First-principles data

* Si(nPr)Cl3 adsorbed on dried amorphous SiO2, with strained, exposed Si and 1.4 free OH per nm², molecular adsorbate, areal density 0.69 nm⁻²: ωB97M-V//r²SCAN+rVV10 (remark: the same calculation in r2SCAN+rVV10 missed its lab check; one small patch, and a learned potential made the glass; the surface is metastable, as it has a lower form; at best metastable, as a reacted form is lower in r2SCAN+rVV10) energy of adsorption, negative when adsorption is favorable -0.86 eV
* NH3 adsorbed on Rh(111): RPBE//rev-vdW-DF2 (remark: the same calculation in rev-vdW-DF2 missed its lab check) E<sub>ad</sub> (negative = bound) -0.59 eV